Computed values

[DFT (r2SCAN)] NiSi (space group Pnma), Ag migration by the interstitial mechanism, axes b < a < c: QTAIM charge of Ag in the ground-state configuration = -0.27 e, local magnetic moment on Ag in the most stable configuration = 0.0 Bohr magnetons, relaxation volume in the lowest-energy state = 21.8 Å³, shortest Ag–Si interatomic distance in the most stable configuration = 2.42 Å, shortest Ag–Ni interatomic distance in the most stable configuration = 2.53 Å
[rev-vdW-DF2] reaction NH* + O* → OH* + N* on Ru/Si-terminated CsCl-type RuSi(110) (remark: this method missed its lab check): activation barrier with respect to the separately adsorbed reactants = 1.25 eV